Si-terminated B20 CoSi(110) with a flat, clean surface, cut with its top layer 0.58 Å above the next (Co/Si) layer, primitive surface cell by r2SCAN + Boltzmann transport (remark: this method missed its lab check on pure metals; leaves out conduction by topological surface states) -> diffuseness 1 - p of electron scattering (share of drift momentum lost, 0 if specular) 0.137, added resistivity times thickness per surface of a thick film (averaged over current directions) 29.25 μΩ cm nm, added resistivity times thickness per surface of a thick film (current along [001]) 32.65 μΩ cm nm, added resistivity times thickness per surface of a thick film (current along [1-10]) 25.84 μΩ cm nm, diffuseness 1 - p of electron scattering (share of drift momentum lost, 0 if specular) (before relaxation) 0.141, added resistivity times thickness per surface of a thick film (if it were fully diffuse) 213.03 μΩ cm nm